Crystal  Symmetry  System  Method  Result
monoclinic MgCd2ZnO4  Cm  neutral zinc vacancy defect (site 1 of 2), 32-site supercell  MN15  calculated gap between filled and empty levels 2.256 eV; net spin moment of the cell 2 μB; largest spin moment on one atom 0.719 μB
W4Se3Te5  P3m1  As substituting for Te (site 3 of 5), 1 in 15  DD-RSH-CAM  calculated gap between filled and empty levels 0.000 eV
cubic MgTl2MnF6  Fm-3m  substitutional sulfur impurity at the fluorine site, 1/18 substitution  DD-RSH-CAM  calculated gap between filled and empty levels 0.000 eV; largest spin moment on one atom 4.546 μB
tetragonal PdFeCl4  I-4  neutral palladium vacancy defect, 24-site supercell  r²SCAN  calculated gap between filled and empty levels 0.085 eV
InGa2As3  C2221  Si substituting for Ga (site 1 of 2), 1 in 8  AM05  calculated gap between filled and empty levels 0.000 eV
triclinic In4Ga2As5Sb  P1  neutral gallium vacancy defect (site 2 of 2), 24-site supercell  HSE06  calculated gap between filled and empty levels 0.000 eV
MnAl5  P-62m  -  HSE06  calculated gap between filled and empty levels 0.056 eV
tetragonal Li2MgCdBi2  P-4m2  neutral lithium interstitial, 24-site supercell  mBEEF  calculated gap between filled and empty levels 0.000 eV